A Zn atom (bonded to 5 O at 2.06 to 2.15 Å) in a-In–Ga–Zn–O with cation ratio In:Ga:Zn = 1:1:2 (melt-quench model no. 3, without defects) was studied in r2SCAN with semicore states (remark: such values missed their lab check; a learned potential made the glass), where its C_Q(⁶⁷Zn) equals 12.4 MHz. Within DD-RSH-CAM, Sn on As's site in α-As2Te3 (space group C2/m) (on the 4i site with 6 Te neighbours at a mean 2.87 Å) (remark: spin-orbit coupling matters here, and is left out; a charge may not be stable; this method missed its lab check) is found to have a (0/+) thermodynamic transition level above the valence band edge of 0.35 eV, a (0/+) thermodynamic transition level below the conduction band edge of 0.26 eV, a (-/0) thermodynamic transition level above the valence band edge of 0.38 eV and a (-/0) thermodynamic transition level below the conduction band edge of 0.22 eV. Within a collision-limit estimate on CCSD(T)//PBE0-D3(BJ), the gas-phase reaction AgCl(NMe3) → AgCl + NMe3 (remark: not checked against measurements) is found to have a log10 of an upper bound on the high-pressure rate constant in s⁻¹ at 200 °C of 1.9, a log10 of an upper bound on the high-pressure rate constant in s⁻¹ at 300 °C of 4.7 and a log10 of an upper bound on the high-pressure rate constant in s⁻¹ at 400 °C of 6.6. the rupture of the Si–N linkage of the Si(NH₂)₂-NH moiety in a ring-shaped silicon nitride model cluster, Si(NH₂)₂NH(SiH₂NH)₂, by HF in water (associative pathway, 3 additional explicit waters, etchant concentration 1 mol/L) was studied in ωB97M-V/SMD//B3LYP-D4 (remark: this method missed its lab check; probably overstates the barrier, as another protonated group would leave first; ωB97M-V's Si-N barriers are far below those from measured etch rates), where its gas-phase electronic contribution to the activation free energy at 25 °C equals 28.5 kJ/mol, its continuum solvation contribution to ΔG‡ at 25 °C equals 38.0 kJ/mol, its zero-point component ΔE_ZPE of the Gibbs activation energy at 25 °C equals -18.4 kJ/mol, its ΔH‡_thermal (25 °C, excl. ZPE) equals 1.3 kJ/mol and its entropic contribution (−TΔS‡) to the Gibbs free energy of activation at 25 °C equals -3.5 kJ/mol. the reaction Al(CH3)Cl* → AlCl* + CH3* on Cu(111) was studied in harmonic transition-state theory on rev-vdW-DF2 (remark: this method missed its lab check on barriers), where its log₁₀ of the forward rate constant kf (s⁻¹) at 200 °C equals 3.7, its log₁₀ of the forward rate constant kf (s⁻¹) at 300 °C equals 5.1, its log₁₀ of the forward rate constant kf (s⁻¹) at 400 °C equals 6.2 and its log10(k_rev/s⁻¹) at 300 °C, per site at unit coverages equals 10.1. P42/nmc-phase ZrO₂ whose cation sites are 3.12% Sr and whose O sites are 1.56% vacant, the vacancies compensating the dopant (coherent with the (111) plane of the polar phase at 0% biaxial strain, in its own most stable orientation, one SQS supercell (Zr₃₁SrO₆₃)) was studied in LDA (remark: the same calculation in r2SCAN+rVV10 missed its lab check), where its relative energy (polar Pca2_1 film = 0) equals 4.0 meV per formula unit. the loss of one O atom from adsorbed CH₃CO to the Mo(321) surface, leaving CH₃C* and O* was studied in harmonic transition-state theory on r2SCAN+rVV10//rev-vdW-DF2 (remark: the same calculation in rev-vdW-DF2 missed its lab check on barriers), where its log₁₀ of the forward rate constant kf (s⁻¹) at 200 °C equals 10.0, its log₁₀ of the forward rate constant kf (s⁻¹) at 300 °C equals 10.5, its log₁₀ of the forward rate constant kf (s⁻¹) at 400 °C equals 10.9 and its log10(k_rev/s⁻¹) at 300 °C, per site at unit coverages equals -3.7. Within LAK on r2SCAN geometries, an O atom (bonded to 2 In and 1 Ga at 1.87 to 2.09 Å) in a-In–Ga–Zn–O with cation ratio In:Ga:Zn = 2:3:1 (melt-quench model no. 1, without defects) (remark: such values missed their lab check; a learned potential made the glass) is found to have a ¹⁷O C_Q of 5.39 MHz. Within ωB97X-D3(BJ), a reaction intermediate of MoO₂I₂ + Al(CH₃)₂Cl → MoO₂ClI + Al(CH₃)₂I (ligand exchange, gas phase) (singlet, both breaking and forming bonds present) is found to have an Al-I internuclear distance for the bond formed in going from reactants to products of 2.67 Å and a Mayer bond order of the new Al–I bond made by the reaction of 0.50. the gas-phase dissociation MoO2Cl(NEt2) → MoOCl(NEt2) + O was studied in r2SCAN-D4//ωB97X-D3(BJ) (remark: not checked against measurements; a ground state's spin is unsure), where its ΔE_diss(0 K) equals 6.82 eV. the reaction BBB* → B2* + B* on Si-terminated NbSi2(10-12) was studied in harmonic transition-state theory on rev-vdW-DF2 (remark: this method missed its lab check on barriers; the surface itself rearranges; the saddle has no imaginary mode on a rigid slab), where its log₁₀ of the forward rate constant kf (s⁻¹) at 200 °C equals 8.7, its log₁₀ of the forward rate constant kf (s⁻¹) at 300 °C equals 9.4 and its log₁₀ of the forward rate constant kf (s⁻¹) at 400 °C equals 9.9. Within r2SCAN-D4//ωB97X-D3(BJ), the RuH(PF₃)₃⁺ + H + 2e⁻ channel in electron ionization of gaseous RuH₂(PF₃)₃ (remark: not checked against measurements) is found to have an Eth (thermochemical, 0 K) of 10.26 eV. Within ωB97M-V//ωB97X-D3(BJ), the SnCl⁺ + Cl + 2e⁻ channel in electron ionization of gaseous SnCl₂ (remark: not checked against measurements) is found to have an Eth (thermochemical, 0 K) of 11.07 eV. Within PBEsol, a substrate-free layer, 0.71 nm thick, parallel to the (100) plane of CoAl (space group Pm-3m) (5 atomic planes thick, aluminum outermost on each side) (remark: this method missed its lab check on elements' work functions) is found to have a workfunction ϕ of 3.68 eV. Within B3LYP-D4/C-PCM with no outer waters, C₂HO₄⁻ in water (singlet, protonated at carboxyl O; ligand, in any protonation state: oxalate) is found to have a length of the O–H bond to the most positive H atom of 0.986 Å and a zero-point energy of 94.1 kJ/mol. An ordered monolayer of the aminosilane C16H21NSi (O-H* + R-SiMe2(NMe2) → O-SiMe2R* + HNMe2, R = biphenyl-4-yl) on α-quartz SiO₂(0001) surface with a geminal silanol density of 9.7 nm⁻² (surface density 3.25 molecules per nm², 2 in each cell) was studied in rev-vdW-DF2 (remark: this kind of calculation missed its lab check; such tilts were far too large), where its mean tilt angle θ of the tails relative to the surface normal equals 38 deg. N impurity replacing O at the 180° DW on (100) in the polar o-phase (Pca2_1) of Hf₀.₅Zr₀.₅O₂ (with the tetragonal pattern reversed and the polar layers in register, cations ordered in planes that alternate along c, charge -1, defect at (0.25, 0.75, 0.25) of the non-polar parent's cell, 3-fold O site, one defect per 51 Å² of wall) was studied in r2SCAN+rVV10 (remark: not checked against measurements; uncorrected for its images' field, which can attract the wall), where its abs(ΔE) between the two domains equals 0.003 eV. one Ru atom on free-standing monolayer 1H-MoSe2 with one Mo vacancy was studied in r2SCAN+rVV10 (remark: this method missed its lab check), where its binding strength at the deepest site, measured from the isolated atom (positive if bound) equals 10.48 eV, its energy of the Ru atom at its global minimum site, bulk Ru as reference equals -3.80 eV and its energy at the most stable site relative to an adatom on the pristine sheet equals -8.01 eV. the unimolecular decomposition of CHF₂Br(g) to CHF₂(g) and Br(g) was studied in B2GP-PLYP-D3(BJ)//ωB97X-D3(BJ) (remark: not checked against measurements), where its ΔE_diss(0 K) equals 2.84 eV. A C atom (in C2H6Al; bonded to 3 H and Al) of reacted AlMe3 (split into C2H6Al (on Ge and Si) and CH3 (on Si)) on clean Si₀.₅Ge₀.₅(100)-p(2×2) with buckled dimers (adsorbed at a surface density of 0.82 × 10¹⁴ per cm²) was studied in PBEsol ΔSCF on r2SCAN+rVV10 geometries (remark: not checked against measurements; one random arrangement of the alloy; other products may be lower), where its ΔBE(C 1s) vs. C bonded to 3 H and Al in AlMe3(g) equals -0.80 eV. an isolated pair of neutral Sc and Ni atoms (lowest electronic state found, spin-unrestricted) was studied in scalar-relativistic r2SCAN, where its expectation value of S² at a separation of 0.5 Å equals 3.76, its expectation value of S² at a separation of 0.6 Å equals 0.77, its expectation value of S² at a separation of 0.7 Å equals 0.76, its expectation value of S² at a separation of 0.8 Å equals 0.76, its expectation value of S² at a separation of 0.9 Å equals 0.77 and its expectation value of S² at a separation of 1 Å equals 0.77. Within rev-vdW-DF2, the reaction PH* → H* + P* on Al/Ir-terminated IrAl(110) (remark: the saddle is mainly another motion than the bond's breaking) is found to have a transition-state P–H bond length for the bond being broken of 1.46 Å, an imaginary frequency of the transition state (magnitude, rigid slab) of 439 cm⁻¹, a total net Bader charge of the adsorbed species in the TS geometry of -0.42 e and a ΔZPE‡ (forward) of -0.04 eV. Within r2SCAN, monolayer α-In₂Se₃ (uniform polarization reversal at fixed lattice) (remark: not checked against measurements) is found to have a switching barrier of 56.67 meV per 5-atom cell. BCl₃ on clean MgO(100) (undissociated, 0.71 molecules/nm²) was studied in r2SCAN+rVV10 (remark: a bond of the surface opens), where its shortest bond from adsorbate Cl to surface Mg equals 2.49 Å, its shortest bond from adsorbate B to surface O equals 1.42 Å and its maximum change in B–Cl bond length upon adsorption equals 0.183 Å. gaseous Rh(O2CH) (name: (formato)rhodium) was studied in ωB97X-D3(BJ), where its Hirshfeld charge of the rhodium atom equals 0.43 e, its Hirshfeld charge on the formato ligand equals -0.43 e, its Hirshfeld spin on Rh equals 1.87 and its Hirshfeld spin population on the formato ligand equals 0.13. Within rev-vdW-DF2 on r2SCAN+rVV10 geometries, the reaction Ge-O + HF → Ge-F + H-O of one molecule with one Ge-O bond in GeO₂ (amorphous) (typical-bond average, N = 3) (remark: barely checked against measurements; a learned potential made the glass; probably about 0.2 eV too low, to judge by coupled cluster on molecules; at some sites the attacked bond doesn't fully break) is found to have an energy of the transition state with respect to the separated reactants (free molecule and glass) of 0.49 eV and a reaction barrier measured from the molecule's most stable state beside the bond of 0.88 eV. The point defect Re_In in zincblende InP (with 1 × 10²⁰ cm⁻³ of charge-neutral defects) was studied in r2SCAN + T-matrix and Boltzmann transport (remark: this method missed its lab check), where its κ_lat(200 K) equals 48.8 W/(m·K), its κ_lat(400 K) equals 26.4 W/(m·K) and its κ_lat(600 K) equals 17.4 W/(m·K). Within transition-state theory on optB88-vdW//r2SCAN+rVV10, the reaction Mo(NMe2)4 → Mo(NMe2)3* + NMe2* (Mo(NMe2)4 = tetrakis(dimethylamido)molybdenum) on bare TiN(100) (1.16 nm² cell, gas at 10 Pa) (remark: r2SCAN+rVV10 missed its lab check on sticking probabilities; a higher saddle may lie on the way; a structure isn't fully relaxed; crowded by its periodic images; the path was followed in a higher electronic state; with estimated vibrations) is found to have a log10 of the forward rate constant from the adsorbed state (s⁻¹) at 250 °C of 5.5. the aqueous-phase reaction of F⁻ with Si(GeH₃)F₂-H (SiGe cluster model) that breaks the Si-H bond (associative pathway, 3 additional explicit waters, etchant concentration 1 mol/L) was studied in PBE0-D3(BJ)/SMD//B3LYP-D4 (remark: this method missed its lab check), where its Gibbs energy of the fourth transition state relative to the separated reactants (Si-H breaks and 3 H transfers, 25 °C) equals 64.4 kJ/mol and its ΔG of the product complex vs. separated reactants (25 °C) equals -90.9 kJ/mol. Within PBE0-D3(BJ)//ωB97X-D3(BJ), the gas-phase dissociative ionization e⁻ + BMe2F → BMe2⁺ + F + 2 e⁻ (remark: not checked against measurements) is found to have an Eth (thermochemical, 0 K) of 13.18 eV. Within ωB97M-V//ωB97X-D3(BJ), gaseous MoF5(NHtBu) (name: (tert-butylamido)pentafluoromolybdenum) is found to have a N 2p contribution to the orbital from which the electron is removed in vertical ionisation of 51 %, a C 2p contribution to the orbital from which the electron is removed in vertical ionisation of 16 %, a Mo 4d contribution to the orbital from which the electron is removed in vertical ionisation of 14 %, a F 2p contribution to the orbital from which the electron is removed in vertical ionisation of 14 % and a r_rms (ionized orbital, vertical ionization) of 1.8 Å. The reaction O-H* + WCl5 → O-WCl4* + HCl at a full inhibitor layer of acetic acid (bound by AcOH + OH* → C2H3O2* + H2O; 5.4 per nm²), less one molecule per cell, on amorphous Al2O3 with 7.2 OH per nm² (1.11 nm² cell) was studied in rev-vdW-DF2//r2SCAN+rVV10 (remark: not checked against measurements; one patch of a glass that a learned potential made; the reference layer relaxed to a lower form; the slab has a lower form), where its energy of the separated products relative to the separated reactants equals -0.04 eV.